When c-C(CH3)CCCHCH(O)/Ir(100) is calculated with rev-vdW-DF2, the shortest C–Ir bond length between adsorbate and surface is 2.06 Å, the shortest O–Ir bond length between adsorbate and surface is 2.20 Å, the longest C-C bond length in the adsorbate is 1.56 Å and the d(C–O) in the adsorbate is 1.50 Å.